First-principles data

| crystal | space group | case | functional | calculated band gap [eV] |
|---|---|---|---|---|
| orthorhombic AlBN2 | Amm2 | at 2 gigapascals | PBE+D3(BJ) | 2.7 |